{"formula": "Cd2MgZnTe4", "sg": "Ama2", "xc": "DFT (PBE)", "mean electron effective mass [m_e]": 0.10}
{"formula": "GaSbSe2Te", "case": "2D form, biaxial in-plane strain ε = +1.5%", "xc": "DFT (PBE)", "remark": "doubtful", "ionization energy [eV]": 5.45}
{"formula": "platinum(IV) selenide", "case": "2D form, +1% in-plane uniaxial strain perpendicular to the shortest lattice vector, other dimensions fixed", "xc": "LAK", "ionization energy [eV]": 6.02}
{"formula": "mercury(II) sulfate", "sg": "F-43m", "xc": "r2SCAN meta-GGA", "mean electron effective mass [m_e]": 0.48}
{"formula": "Sn4Se3STe4", "case": "2D form, biaxial in-plane strain ε = -1%", "xc": "DFT (PBE)", "remark": "doubtful", "energy relative to the unstrained cell [meV/atom]": 2.262}
{"formula": "AgInSeTe", "sg": "I2_12_12_1", "case": "(001) plane strained biaxially by -1.6%", "xc": "DFT (PBE)", "longest distance from Te to its first shell of neighbours [Å]": 2.825, "strain normal to the (001) plane [%]": 2.233}
{"formula": "Pb2Hg2SeTe3", "sg": "Cm", "case": "ε_[010] = -1.2%, uniaxial", "xc": "DFT (PBE)", "volume [Å³/atom]": 36.0}
{"formula": "FeNiO2", "sg": "Fd-3m", "xc": "DFT-LDA", "remark": "not the ground state", "net magnetic moment [μB/atom]": 1.48}